Calculated properties

a Ga dangling bond (backed by three N) with added H near the interface of Al2O3 on Al0.25Ga0.75N(0001), 0.8 Å into the Al0.25Ga0.75N from interface 1, the Ga face, (0001), of Al0.25Ga0.75N against Al2O3
functional: r2SCAN meta-GGA
remark: one site in one model; a lower structure may be missing; not checked against measurements
binding energy (positive if bound) relative to interstitial H 5.0 Å into the Al0.25Ga0.75N (Fermi level at mid-gap of Al0.25Ga0.75N): 1.33 eV
binding energy (positive if bound) relative to interstitial H 5.0 Å into the Al0.25Ga0.75N (Fermi level at the CBM of Al0.25Ga0.75N): 2.37 eV